DFT results

According to PET-OMat-S (machine-learned potential), Ru₂Al₃(001) (I4/mmm, #139) (21.4 Å film) has a γ_surf of 1.16 J/m².
At the PBE+D3(BJ) level, Ga₂NAs(112̄0) (P3m1, #156) (5.4 Å film) (remark: doubtful: it includes the strain energy of another functional's geometry) shows a γ_surf of 0.57 J/m².
According to DFT (PBE), Ru(001) (Fm3̄m, #225) (20.7 Å film) (remark: doubtful: it includes the strain energy of another functional's geometry) has a γ_surf of 3.04 J/m².
At the PBEsol+D3(BJ) level, the (11-20) surface of CuPt-ordered InGaP2 (R3m) (4.0 Å film) (remark: doubtful: it includes the strain energy of another functional's geometry) shows a γ_surf of 0.84 J/m².
According to PET-OMat-S (machine-learned potential), Sc₂InN₃(110) (I4/mmm, #139) (9.2 Å film) has a γ_surf of 0.93 J/m².
According to r²SCAN+D3(BJ)-ATM, the (100) surface of Li2MgZrO4 (I-4m2) (4.2 Å film) has a γ_surf of 1.08 J/m².
At the DFT (PBEsol) level, ReRu(101̄0) (P3̄m1, #164) (7.1 Å film) (remark: doubtful: it includes the strain energy of another functional's geometry) shows a γ_surf of 3.38 J/m².
According to DFT (r2SCAN), ScCoSi(010) (Pnma, #62) (4.0 Å film) (remark: doubtful: it includes the strain energy of another functional's geometry) has a γ_surf of 2.10 J/m².
At the DFT (PBEsol) level, the (110) surface of RuFe2Pd (P4/mmm) (4.2 Å film) (remark: not the ground state) shows a γ_surf of 2.15 J/m².
According to DFT (PBE), orthorhombic LaScO₃(001) (Pnma, #62) (5.6 Å film) (remark: doubtful: it includes the strain energy of another functional's geometry) has a γ_surf of 1.06 J/m².
According to PET-OMat-S (machine-learned potential), rock-salt HfC(110) (Fm3̄m, #225) (8.1 Å film) has a γ_surf of 3.38 J/m². As measured, HfC (phase not stated) has a mean surface energy of 2.13 J/m² (1723 K, multiphase equilibrium).
At the DFT-LDA level, arsenopyrite-type RuSbTe(001) (P2₁/c, #14) (12.1 Å film) (remark: doubtful: it includes the strain energy of another functional's geometry) shows a γ_surf of 1.17 J/m².
According to PBE+D3, K₃Cl₂Br(001) (Immm, #71) (6.9 Å film) (remark: doubtful: it includes the strain energy of another functional's geometry) has a γ_surf of 0.39 J/m².
According to DFT (PBE), SnSi₂CGe₂(100) (Imm2, #44) (3.8 Å film) has a γ_surf of 0.75 J/m².
At the DFT-LDA level, the (010) surface of alpha-SnS (Pnma) (8.0 Å film) shows a γ_surf of 0.58 J/m².
At the DFT (PBE) level, Zn₃SSeTe(112̄0) (P3m1, #156) (4.1 Å film) shows a γ_surf of 0.18 J/m².
According to CHGNet 0.3.0 (machine-learned potential), NbW₂Mo(010) (Cmm2, #35) (6.7 Å film) has a γ_surf of 2.11 J/m².
According to DFT (PBE), the (11-20) surface of MgZnO2 (R-3m) (7.6 Å film) has a γ_surf of 1.72 J/m².
At the MS2 level, Ga₃P₂As(112̄0) (P3m1, #156) (5.8 Å film) (remark: doubtful: it includes the strain energy of another functional's geometry) shows a γ_surf of 0.84 J/m².
According to DFT (r2SCAN), B20 RhGe(001) (7.3 Å film) has a γ_surf of 1.25 J/m².
According to PET-MAD-S 1.6 (machine-learned potential), ordered Ge₀.₅Si₀.₅O₂(010) (Pc, #7) (14.1 Å film) has a γ_surf of 1.65 J/m².
According to DFT (PBEsol), the (11-20) surface of WC-type TaC (P-6m2) (7.6 Å film) has a γ_surf of 2.84 J/m². Experiment gives TaC (phase not stated) a mean surface energy of 1.29 J/m² (1373 K).
At the revPBE level, the (010) surface of Ga2Al3P4As (Cm) (5.8 Å film) (remark: doubtful: it includes the strain energy of another functional's geometry) shows a γ_surf of 0.77 J/m².
According to DFT (PBE), ordered Cd₀.₅Zn₀.₅O(010) (Pmc2₁, #26) (6.1 Å film) has a γ_surf of 0.68 J/m².
At the PET-OMat-S (machine-learned potential) level, Ti₂HfCN₂(110) (I4/mmm, #139) (4.4 Å film) shows a γ_surf of 1.27 J/m².
At the SevenNet-l3i5 (machine-learned potential) level, CaSb₂(100) (Cmcm, #63) (11.4 Å film) shows a γ_surf of 0.45 J/m².
According to SevenNet-0 (machine-learned potential), Cs₂FI(112̄0) (R3̄m, #166) (7.2 Å film) has a γ_surf of 0.11 J/m².
According to DFT (PBE), hexagonal GaN(101̄0) (11.0 Å film) (remark: doubtful: it includes the strain energy of another functional's geometry) has a γ_surf of 1.64 J/m².
According to PET-OMat-S (machine-learned potential), WC-type ZrS(112̄0) (6.9 Å film) has a γ_surf of 1.35 J/m².
At the DFT (PBEsol) level, ordered W₀.₅Mo₀.₅(100) (Cmmm, #65) (4.7 Å film) shows a γ_surf of 4.13 J/m².
According to DFT (PBEsol), TiGeSi(001) (C2/c, #15) (10.8 Å film) has a γ_surf of 1.91 J/m².
According to DFT (PBEsol), Cr₂TiS₄(001) (C2/m, #12) (15.8 Å film) has a γ_surf of 0.40 J/m².